{"compound": "Ti7C2N5", "space_group": "C2/m", "system": "C2/m order with 48% unlike pairs", "method": "SevenNet-0 (machine-learned potential)", "energy measured from that of the C2/m ordering with an unlike-pair fraction of 52% [meV/atom]": 3.726}